monoclinic ordered Sc0.5Al0.5N in Cm, No. 8 by PET-MAD-S 1.6+D3(BJ) (machine-learned potential) -> formation energy -1.86 eV/atom
monoclinic ordered Bi2S0.5Se1.5Te in C2/m, No. 12 by PBE+D4 -> formation energy -0.40 eV/atom
monoclinic ordered TiSi0.5Ge0.5 in C2/m, No. 12 by r²SCAN -> lattice constant a 8.487 Å, lattice constant b 3.653 Å, lattice constant c 4.417 Å, density 5.362 g/cm³, mean distance to the nearest neighbour 2.617 Å, β of the conventional cell 117.3 °
rutile TiO2 in P42/mnm, neutral Ti vacancy, 24-atom cell by r²SCAN -> net spin moment of the cell 4 μB
trigonal ordered Hg0.5Zn0.5Se0.5Te0.5 (11-20) in P3m1, No. 156, 8.5 Å thick layer by r2SCAN+D4 -> electron affinity 3.96 eV
trigonal ordered YGa2Sc0.5Al0.5N4 in P3m1, No. 156 by GGA-PBEsol -> hole mass (harmonic mean over directions) 1.069 m_e
β-bismuth(III) arsenate (001), 8.7 Å thick layer by BLYP (remark: doubtful: it includes the strain energy of another functional's geometry) -> surface energy 0.28 J/m2
tetragonal ordered Mg0.5Zn0.5O in P-4m2, No. 115 by GGA-PBEsol (remark: doubtful: it includes the strain energy of another functional's geometry) -> energy of mixing from ZnO and MgO in the F-43m structure -12.91 meV/atom
monoclinic HfS4Sn in C2/m, No. 12, 2D slab, 1-layer-thick film by PBE+D3(BJ) -> mean distance to the nearest neighbour 2.554 Å, height between the outermost atoms 2.944 Å, lattice constant a 3.630 Å, lattice constant b 6.365 Å
AlB2-type tantalum diboride, neutral B vacancy, 24-atom supercell, Ta-rich conditions by r²SCAN -> formation energy -1.39 eV
Rb2SnF6 in P-3, neutral F vacancy, 27-atom cell, from the pure elements by SCAN (remark: doubtful: it includes the strain energy of another functional's geometry) -> formation energy 4.96 eV
Mo6S8Sn Chevrel phase, Se replacing S (3-fold site), doped with 12.5% selenium by PW91 (remark: doubtful) -> density of states within about 0.4 eV of the Fermi level 0.474 states/eV per atom
wurtzite AlN in P63mc, (10-10) surface, 10.8 Å film by DFT-LDA -> electron affinity 2.98 eV; vs experimental value: AlN (P63mc): electron affinity = 1.9 eV
B20 manganese silicide in P2_13, No. 198 by GGA-PBE -> lattice constant a 4.518 Å, density 5.980 g/cm³, mean distance to the nearest neighbour 2.279 Å, shortest distance between two atoms 2.279 Å; vs experimental value: a = 4.557 Å (cubic), density = 5.826 g/cm³ (X-ray)
gallium(III) arsenide by GGA-PBE -> formation energy -0.35 eV/atom; vs experimental value: formation enthalpy = -71 kJ/mol (298 K)
orthorhombic ordered W0.75Mo0.25Ge0.25Si1.75 in Pmm2, No. 25, neutral Ge-on-Si antisite defect (site 1 of 5), cell size N_atoms = 24 by GGA-PBEsol -> density of states within about 0.4 eV of the Fermi level 0.152 states/eV per atom
rhombohedral ordered In0.5Al0.5P0.5As0.5 (11-20) in R3m, No. 160, 6.1 Å thick layer by GGA-PBEsol -> mean distance to the nearest neighbour 2.429 Å, distance between the film's outermost nuclei 4.856 Å, shortest distance between two atoms 2.329 Å
monoclinic CNNbTa in Pm, No. 6, neutral Ta vacancy (site 1 of 3), 24-atom supercell, referenced to the pure elements by RPBE (remark: doubtful: it includes the strain energy of another functional's geometry) -> formation energy 2.00 eV
orthorhombic ordered Na0.5Li0.5CuHf2Se5 in Amm2, No. 38 by revPBE (remark: doubtful) -> mean electron effective mass 0.55 m_e
In2PSb in P-4m2 by GGA-PBEsol -> lattice constant a 4.376 Å, lattice constant c 6.223 Å, density 5.328 g/cm³, mean distance to the nearest neighbour 2.642 Å, mean distance from In to its 4 nearest neighbours 2.688 Å
tetragonal ordered Sc0.8In0.2N in I4/mmm, No. 139 by PET-OMat-S+D3(BJ) (machine-learned potential) -> bulk modulus 196 GPa
cubic thorium monosulphide (110) in Fm-3m, No. 225, 4.0 Å thick layer by GGA-PBEsol (remark: doubtful) -> density of states within about 0.2 eV of the Fermi level 1.222 states/eV per atom
mäkinenite (nickel(II) selenide), (11-20) facet, 9.8 Å thick layer by SevenNet-0 (machine-learned potential) -> surface energy 0.27 J/m2
Ge11Si4C in Pm, neutral Si vacancy (site 1 of 4), 32-atom cell by GGA-PBE -> mean outward shift of the defect site's first shell of neighbours -0.198 Å, largest shift of a host atom 0.252 Å